hexagonal ordered Cs₀.₅Rb₀.₅K₂Bi in P6̄m2 by r2SCAN+rVV10 → mean Bader charge (Cs) 0.58 e, mean Bader charge (Rb) 0.66 e, mean Bader charge (K) 0.70 e, mean Bader charge (Bi) -2.02 e